First-principles data

1. NbCoGe in Pnma, (100) surface, 9.4 Å film: GGA-PBEsol surface energy 2.88 J/m²